Calculated properties

* Sr₆NbO₈ [Fm-3m]: HSE06 computed band gap 1.32 eV